Q: What does DFT-PBEsol give for the (100) surface of NbMo2Al8 [C2/m] (4.5 Å film)?
A: The density of electronic states g(E) within roughly 0.2 eV on either side of the Fermi level is 0.470 states/eV per atom.

Q: What does mBEEF give for the (100) face of GaB₂As₂Sb [Imm2, #44] (7.1 Å film)?
A: The computed lowest direct bandgap is 0.535 eV.

Q: What does DFT-r2SCAN give for Ba₂NdCu₂NbO₈ [P4/mmm, #123]?
A: The density of electronic states g(E) within roughly 0.4 eV on either side of the Fermi level is 0.370 states/eV per atom, the spin polarization P close to the Fermi level is 66.89 % and the maximum site-projected spin moment is 2.649 μB.
As measured, Ba2NdCu2NbO8 (phase not stated) has an ordered moment of 0.74 μB (powder, for Nd, along c, saturation moment, neutron diffraction).

Q: What does DD-RSH-CAM give for MgGa₂GeN₄ [Pmm2, #25]?
A: The onset energy of strong light absorption (abs. coeff. 10/μm) is 4.716 eV, the optical reflectance for 589 nm light is 14.06 %, the RI at 589 nm is 2.200, the k at 589 nm is 0.000, the RI at 193 nm is 2.644 and the k at 193 nm is 0.477.